Task: estimate the rev-vdW-DF2//r²SCAN+rVV10 result for the reaction MoCl5 → MoCl4* + Cl* at a full inhibitor layer of pentanenitrile (bound by BuCN → C5H8N* + ½ H2; 2.6 per nm²) on bare Mo(110) (1.54 nm² cell) (remark: not checked against measurements; other bonds change too).
Answer: energy of the adsorbed products relative to the separated reactants -1.95 eV

Q: What does optB88-vdW//r²SCAN+rVV10 give for the reaction [C5H7O2]* + Ru(cymene)(chd) → [C5H7O2]Ru(cymene)* + chd (Ru(cymene)(chd) = (1,3-cyclohexadiene)(p-cymene)ruthenium) at a full inhibitor layer of acetylacetone (enol) (bound by Hacac → C5H7O2* + ½ H2; 2.5 per nm²), less one molecule per cell, on bare Ru(0001) (1.57 nm² cell) (remark: not checked against measurements; a spectator ligand has slipped on or left its metal; other bonds change too)?
A: The reaction energy from the separated reactants to the separated products is -0.06 eV.